First-principles data

Q: What does r2SCAN meta-GGA give for the (210) face of Ba3SnO5 (barium tin oxide) (P4/mmm, #123)?
A: The surface energy is 0.89 J/m².

Task: estimate the r2SCAN meta-GGA result for the (110) face of intermetallic CoAl3 (C2/m, #12) (spin-unpolarized).
Answer: surface energy 1.63 J/m²

Q: What does r2SCAN+rVV10 give for the (01-12) face of Lu2HfSnS6 (lutetium hafnium tin sulfide) (R3, #146)?
A: The surface energy is 0.66 J/m².

Task: estimate the r2SCAN+rVV10 result for the (110) face of Cs3LaF6 (cesium lanthanum fluoride) (Ia-3, #206).
Answer: surface energy 0.34 J/m²

Q: What does r2SCAN+rVV10 give for the (001) face of PaZr4Ti2MoSe16 (C2/m, #12)?
A: The surface energy is 0.16 J/m².

Q: What does r2SCAN meta-GGA give for the (010) face of Ag7Hg(AsO4)(SO4)Te2 (P2_1, #4)?
A: The surface energy is 0.38 J/m².

Task: estimate the r2SCAN meta-GGA result for the (10-10) surface of PdPt3Pb4 (P-3m1).
Answer: surface energy 0.69 J/m²

Q: What does r2SCAN meta-GGA give for the (021) surface of Sr5NiPd2Zn2 (Cmc21) (no spin)?
A: The surface energy is 0.50 J/m².